DFT results

compound & symmetry & theory & formation energy [eV per atom] \\
\hline
W2Te3Se & P-6m2 & r²SCAN+rVV10 & -0.19 \\
Ba$_5$Ga$_4$ & C2/m & r²SCAN & -0.42 \\